Computed values

crystal & symmetry & case & functional & remark & result \\
\hline
ZrSnS2Se2 & P-3m1 & on the lattice of TiSnS2Se2 & DFT (LDA) & doubtful: the gap is so narrow that the bands may be crossed or inverted & theoretical energy band gap 0.13 eV \\
PdNi3GeSi3 & R3, #146 & [11-20] axis strained uniaxially by +1% & DFT-r2SCAN & - & theoretical energy band gap 0.00 eV \\
SrAu2GeO4 & I222 & -1% uniaxial strain along [010] & DFT-PBEsol & - & strain energy 0.567 meV atom⁻¹; tension-positive uniaxial stress -1.011 GPa \\
calcium zinc oxide (CaZn7O12) & Im-3, #204 & - & DFT-r2SCAN & - & DOS near E_F (about ±0.4 eV) 0.704 states/eV per atom \\
VCrIr6 & P4/mmm & - & DFT-r2SCAN & - & net magnetization 0.21 μB per atom \\
sodium calcium lutetium hydride (NaCaLuH6) & P-6, #174 & - & optB86b-vdW & - & m_h* (harmonic average over directions) 1.591 mₑ \\
Ba2HgAsBi & Cmc21 & - & MACE-MPA-0 (machine-learned potential) & - & V/N 37.2 Å3/atom \\
Cd4ZnGaN2 & P-6m2 & on the lattice of Co4ZnGaN2 & DFT-HSE06 & - & theoretical energy band gap 0.00 eV \\
platinum nickel silicide (Pt2NiSi2) & P3m1, #156 & - & GAM & - & V/N 15.6 Å3/atom \\
Hg8SeTe7 & Pmm2, #25 & +2.4% (001) biaxial strain & DFT-r2SCAN & - & d_max from Te to its first coordination shell 2.880 angstrom; lattice strain Δd/d_0 of the (001) planes -3.524 % \\
Ag-Sn-Bi compound AgSnBi & P-43m, #215 & - & BLYP & - & DOS near E_F (about ±0.4 eV) 0.608 states/eV per atom \\
P2O3 & R3m & - & DSH & - & theoretical lowest direct band-gap energy E_dir 7.613 eV \\
Sr-Au-Bi compound SrAu4Bi4 & I4/m, #87 & - & DFT-PBEsol & without LO-TO splitting & top zone-centre optical mode 147 cm^-1 \\
barium bismuth oxide (BaBi2O4) & R-3m, #166 & - & MACE-MPA-0+D3(BJ) (machine-learned potential) & - & V/N 20.6 Å3/atom \\
barium tantalum oxide (BaTaO3) & P63/mmc, #194 & - & DFT-PBEsol & - & DOS near E_F (about ±0.4 eV) 0.208 states/eV per atom \\
tungsten ruthenium palladium silicide (W2RuPd2Si4) & P3m1, #156 & - & r²SCAN+rVV10 & - & DOS near E_F (about ±0.2 eV) 0.368 states/eV per atom \\